DFT results

- Ba2Ni17 (space group R-3m): r²SCAN cell volume per atom 13.3 A^3/atom